Relaxed structures from a DFT study of interstitial H in amorphous In-Sn-Zn oxide (In:Sn:Zn = 4:1:1)

They can include metastable forms and reference structures, such as a clean host or a free molecule. Learned potentials proposed many of the starting structures, and made any amorphous part.

A periodic cell (HIn40O90Sn10Zn10, charge -1), relaxed in HSE06:
151
Lattice="12.444 0 0 0 12.444 0 0 0 12.444" pbc="T T T"
O 10.325 8.704 0.151
In 3.735 11.288 0.206
In 0.393 1.796 0.448
O 6.012 7.182 0.388
In 11.693 10.498 0.557
O 11.383 0.185 0.844
O 0.666 6.681 0.753
O 3.749 9.316 0.817
In 7.132 3.047 0.912
O 9.959 5.628 1.048
O 7.165 10.434 0.991
In 4.85 5.506 1.089
In 8.006 6.328 1.109
In 1.551 4.832 1.172
Zn 10.462 3.757 1.27
In 2.147 8.046 1.295
O 1.018 9.834 1.328
O 9.025 2.418 1.404
In 5.674 8.933 1.459
Zn 8.882 9.54 1.522
In 3.948 1.653 1.724
O 12.355 3.454 1.726
O 3.523 3.826 1.834
O 1.87 1.145 1.857
O 4.795 11.779 1.93
In 6.831 12.343 1.974
O 6.018 1.846 2.127
O 6.829 4.852 2.089
O 3.664 6.802 2.165
O 7.77 8.051 2.217
O 10.455 10.331 2.292
Zn 10.71 12.287 2.692
O 8.741 0.028 2.784
Zn 8.902 1.97 3.294
O 1.369 5.137 3.278
O 1.74 8.065 3.527
O 5.482 9.243 3.53
Sn 0.807 9.872 3.514
O 2.429 11.141 3.658
O 12.221 0.34 3.777
Sn 1.781 0.628 3.785
O 10.347 3.204 3.786
In 12.317 3.7 3.827
O 3.827 1.063 3.854
In 3.126 4.146 3.953
Zn 10.484 9.389 4.01
In 4.524 11.214 3.987
O 5.779 6.592 4.113
In 3.804 7.463 4.145
Sn 7.173 8.074 4.236
O 6.459 12.281 4.219
O 8.48 9.573 4.284
O 5.105 3.729 4.379
Sn 6.796 4.86 4.445
O 8.33 6.302 4.418
O 1.617 2.626 4.542
O 7.658 2.982 4.598
Zn 0.672 6.657 4.665
In 5.716 1.785 4.754
In 8.413 11.572 4.847
O 11.303 7.858 4.941
O 9.69 0.734 5.068
O 11.853 5.163 5.259
O 3.197 5.753 5.265
In 10.066 6.237 5.588
O 3.612 8.925 5.572
O 10.557 10.638 5.604
In 11.557 0.034 5.782
O 1.394 0.153 5.838
In 9.843 2.655 5.76
O 0.832 9.893 5.902
H 1.07 10.83 5.987
O 4.646 11.504 6.144
O 6.638 8.385 6.181
O 11.884 2.217 6.312
O 6.792 5.029 6.538
Zn 5.106 9.537 6.525
Sn 1.417 2.153 6.629
O 1.216 6.93 6.644
O 3.37 1.833 6.675
O 9.531 4.448 6.677
In 11.304 9.081 6.766
O 6.102 1.798 6.882
In 2.181 8.69 7.048
O 7.985 11.457 6.951
O 9.514 7.939 7.06
O 1.346 4.022 7.24
Zn 11.801 4.39 7.192
Sn 2.615 5.596 7.211
In 2.985 12.186 7.258
In 7.67 3.421 7.542
O 8.931 1.789 7.605
O 4.292 4.647 7.657
In 5.685 6.333 7.748
In 7.885 9.269 7.687
In 6.118 12.252 7.655
O 11.162 12.269 7.864
O 11.233 6.014 8.047
O 3.73 7.238 7.966
In 4.511 2.681 8.186
O 5.91 10.158 8.225
O 2.673 10.305 8.301
O 1.46 0.956 8.379
O 0.17 8.885 8.356
Sn 9.226 12.361 8.431
In 9.336 6.562 8.718
O 7.37 7.422 8.715
O 4.332 0.229 8.881
O 9.424 10.285 8.861
O 11.861 3.15 9.132
O 1.849 5.666 9.239
O 6.366 3.004 9.307
O 8.633 4.627 9.251
In 11.981 1.034 9.363
In 0.058 6.968 9.356
O 7.417 12.337 9.534
In 4.384 10.328 9.665
O 3.139 2.886 9.836
O 5.563 5.83 9.866
In 1.146 9.941 9.959
O 9.954 0.965 10.068
In 1.068 3.952 10.121
O 10.473 7.663 10.156
In 3.319 6.865 10.29
In 2.733 0.849 10.353
Zn 7.285 1.606 10.431
In 10.254 3.766 10.392
O 4.645 8.422 10.415
Sn 6.939 4.559 10.566
O 1.521 8.005 10.573
In 6.536 7.631 10.747
Sn 9.93 9.529 10.685
O 11.76 5.338 10.829
O 2.65 11.131 10.82
O 7.844 9.269 10.878
O 11.805 10.378 10.897
O 0.755 0.932 11.021
O 5.409 11.048 11.318
O 8.153 3.141 11.377
O 7.934 6.089 11.436
Zn 3.685 3.693 11.522
Sn 7.35 11.159 11.456
O 9.359 11.205 11.777
O 10.951 2.677 11.99
O 1.658 3.433 12.035
O 3.326 5.614 11.989
O 5.625 3.944 12.099
O 3.767 0.955 12.194
In 9.687 0.951 12.23
O 7.464 0.617 12.264
In 11.215 6.778 12.31
